DFT results

We ran HISS on the (100) surface of InGa4P4Sb [Imm2] (4.0 Å film) and found that its conduction band minimum below the vacuum level is 3.62 eV. We ran r²SCAN on the AlBNP(112̄0) surface [P3m1] (film thickness 9.5 Å) and found that its conduction band minimum below the vacuum level is 3.25 eV. We ran PBEsol on the K₂MnCl₄Br₂(101) surface [I4/mmm] (film thickness 17.0 Å) and found that its conduction band minimum below the vacuum level is 5.39 eV. We ran r²SCAN on the Rb₄BeP₂(112̄0) surface [R3̄m] (film thickness 8.6 Å) and found that its conduction band minimum below the vacuum level is 1.94 eV. We ran PBEsol+D3(BJ) on the Pb₂AuI₇(100) surface [P1̄] (film thickness 8.6 Å) and found that its conduction band minimum below the vacuum level is 4.82 eV. We ran r²SCAN on the CuHgInTe₃(010) surface [Cm] (film thickness 6.7 Å) and found that its conduction band minimum below the vacuum level is 3.96 eV. We ran PBEsol+D3(BJ) on the Na₂LiPSe₄(100) surface [I4̄] (film thickness 14.2 Å) and found that its conduction band minimum below the vacuum level is 4.01 eV. We ran PBEsol on the In₄GaP₂As₃(100) surface [C2] (film thickness 9.3 Å) and found that its conduction band minimum below the vacuum level is 3.82 eV. We ran PBEsol+D3(BJ) on a two-dimensional crystal of phosphonium bromide [P4/nmm] (3-layer stack) and found that its conduction band minimum below the vacuum level is 2.63 eV. When a two-dimensional crystal of In₂SSe₂ [C2/m] (2-layer stack) is calculated with TM, the conduction band minimum below the vacuum level is 4.56 eV. We ran HSE06 on the Ga₃AlN₂As₂(010) surface [Cm] (film thickness 8.9 Å) and found that its conduction band minimum below the vacuum level is 4.10 eV. We ran PBEsol on the (010) surface of CaAs2 [Pnma] (7.6 Å film) and found that its conduction band minimum below the vacuum level is 3.30 eV. When the V₂Ti₂O₇(010) surface [P1̄] (film thickness 15.0 Å) is calculated with HSE06 (remark: doubtful: the cells may be in different spin or electronic states, so their differences needn't come from the stated change), the conduction band minimum below the vacuum level is 4.70 eV. We ran HSE06 on the (110) surface of Rb2PdCl3I [Amm2] (8.2 Å film) and found that its conduction band minimum below the vacuum level is 3.43 eV. We ran HSE06 on the Mo₄AlS₈(001) surface [I4̄m2] (film thickness 14.5 Å) (remark: doubtful) and found that its conduction band minimum below the vacuum level is 5.12 eV. We ran HSEsol on the barium zinc oxysulfide(100) surface [Pca2₁] (film thickness 6.2 Å) and found that its conduction band minimum below the vacuum level is 1.57 eV. When a thin film exposing the (010) face of Mg₅CdS₆ (~11 Å thick ({110} of the parent cubic lattice), outermost S replaced by Se) is calculated with LDA, the conduction band minimum below the vacuum level is 4.15 eV. We ran r²SCAN on the BaAgBiS₃(010) surface [P2₁/m] (film thickness 8.2 Å) and found that its conduction band minimum below the vacuum level is 3.06 eV. We ran r²SCAN on the CsClF(110) surface [I4/mmm] (film thickness 6.0 Å) and found that its conduction band minimum below the vacuum level is 2.70 eV. We ran MS2 on the (010) surface of Al5As3Sb2 [Cm] (8.3 Å film) and found that its conduction band minimum below the vacuum level is 4.17 eV. We ran r2SCAN+D3(BJ)-ATM on a (001)-oriented surface of baryte (barium sulphate) (film thickness 3.6 Å) and found that its conduction band minimum below the vacuum level is 1.49 eV. When the RbNdS₂(112̄0) surface [R3̄m] (film thickness 4.1 Å) is calculated with HSE06, the conduction band minimum below the vacuum level is 1.72 eV. We ran PBEsol on the strontium nitride fluoride(001) surface [Fd3̄m] (film thickness 5.3 Å) and found that its conduction band minimum below the vacuum level is 1.63 eV. When the In₃PSb₂(010) surface [Cm] (film thickness 13.4 Å) is calculated with WC, the conduction band minimum below the vacuum level is 3.97 eV.